Computed values

[Zr(C2H4NO2)2(OH)2(H2O)] (solvent: water), capped octahedral, singlet, ligand bound by 2 amine N and 2 carboxyl O; ligand, in any protonation state: glycinate by ωB97M-V/SMD//B3LYP-D4 with no outer waters → lowest Wiberg bond index (WBI) among the Zr–carboxyl O bonds 0.45, greatest Wiberg BO of any Zr–O(carboxy) bond 0.50, lowest Wiberg bond order from Zr to the ligand's amine N 0.34, highest Wiberg bond order from Zr to the ligand's amine N 0.36, smallest Wiberg bond order among the Zr–OH bonds 0.82, max. WBI(Zr–OH) 0.83
[Zr(C3H3O4)(OH)(H2O)5]²⁺ complex in water, dodecahedral, singlet, ligand bound by 2 carboxyl O, protonated at carboxyl O; ligand, in any protonation state: malonate by ωB97M-V/SMD//B3LYP-D4 with no outer waters → lowest Wiberg bond index (WBI) among the Zr–carboxyl O bonds 0.30, greatest Wiberg BO of any Zr–O(carboxy) bond 0.59, Wiberg index for the zirconium–hydroxide bond 0.93, lowest Zr–O(H2O) WBI 0.32, largest Zr–O(water) Wiberg bond index 0.36